{"compound": "PtS8Sn3", "space_group": "P-3m1", "method": "HSE06+D3", "magnetization M [μB per atom]": 0.00}
{"compound": "AlIn18N19O5Zn5", "space_group": "Pm", "method": "r2SCAN+rVV10", "cell volume per atom [A^3/atom]": 14.4}
{"compound": "AgAuSe3Si", "space_group": "Cc", "method": "strained cells' stresses (r2SCAN+rVV10)", "longitudinal elastic stiffness given to AMSET [GPa]": 61}
{"compound": "Cs2WO4", "space_group": "C2/m", "system": "temperature: 300", "method": "Boltzmann equation in the hybrid HSE06", "average phonon linewidth-to-frequency ratio at room temperature from the Boltzmann transport equation with HSE06 [%]": 26.49}
{"compound": "Au3Cs", "space_group": "R-3m", "method": "r2SCAN, from the optical spectrum", "plasma frequency of the conduction electrons [eV]": 6.09}
{"compound": "Al3BC7Zr6", "space_group": "R3m", "method": "r2SCAN", "ΔHf [eV per atom]": -0.68}
{"compound": "Al3GeTi2", "space_group": "Amm2", "method": "r2SCAN", "ΔHf [eV per atom]": -0.44}
{"compound": "Ca4Pb3Tl", "space_group": "Im-3m", "method": "PBEsol", "ΔHf [eV per atom]": -0.55}